Task: estimate the scalar-relativistic CCSD(T) result for an isolated neutral Ti–Nb atom pair (lowest electronic state found, head-on collision, vs. center-of-mass energy) (remark: not checked against measurements; less sure, as one determinant describes the pair poorly).
Answer: distance of closest approach (at 1 eV) 1.607 Å and distance of closest approach (at 300 eV) 0.803 Å

Q: What does r2SCAN give for an O atom (bonded to 2 In, 1 Ga and 1 Zn; to 2 In and 1 Ga without the defect; 3.98 Å from the defect) at an O vacancy (charge +2; the missing O was bonded to 1 In, 1 Ga and 2 Zn; nearest metals Zn at 2.1 Å, Zn at 2.2 Å, Ga at 2.2 Å, In at 2.3 Å and Ga at 2.9 Å) in InGaZnO4 (amorphous, quench rate = 3 K/ps) (remark: not checked against measurements; a learned potential made the glass; without the cell's charged background, about 0.2 eV higher per unit of positive charge; with the core hole its sign may differ)?
A: The initial-state O 1s binding-energy shift (relative to its element's mean in the defect-free film) is 0.17 eV and the initial-state O 1s binding-energy shift (relative to the same atom without the defect) is 0.32 eV.